{"compound": "KAg₂PS₄", "space_group": "I4̄2m", "system": "under biaxial strain of +2% in the (100) plane", "method": "B3LYP", "calculated smallest direct gap [eV]": 3.265}
{"compound": "HfZrH₄", "space_group": "Fd3̄m", "method": "DFT-PBEsol", "density of states within about 0.4 eV of the Fermi energy [states/eV per atom]": 0.346, "relative energy vs. R3̄m ordering [meV/atom]": 2.792}
{"compound": "RbKAu₂", "space_group": "Fm3̄m", "method": "MACE-MPA-0 (machine-learned potential)", "remark": "without LO-TO splitting", "ω_max(Γ) [cm-1]": 96}
{"compound": "SbNbP₂Cl₂", "space_group": "P6̄m2", "method": "PBE+D3(BJ)", "density of states within about 0.2 eV of the Fermi energy [states/eV per atom]": 0.458}
{"compound": "CoZn₅O₆", "space_group": "P3m1", "system": "under biaxial strain of -1% in the (0001) plane", "method": "SevenNet-l3i5 (machine-learned potential)", "strain-induced change in total energy [meV/atom]": 1.468, "half-trace of the in-plane stress tensor (compression negative) [GPa]": -1.915}
{"compound": "InGaSe₂", "system": "two-dimensional crystal", "method": "revPBE", "mean in-plane stiffness (2D Young's modulus) [N/m]": 50.53}
{"compound": "GaGeSiO₆", "space_group": "P2", "system": "under biaxial strain of -0.75% in the (010) plane", "method": "DFT (LDA)", "atomic volume [Å3/atom]": 16.0}
{"compound": "CrPtS₄", "space_group": "P2/m", "system": "under biaxial strain of +3% in the (100) plane", "method": "DFT (LDA)", "net spin moment [μB/atom]": 0.41}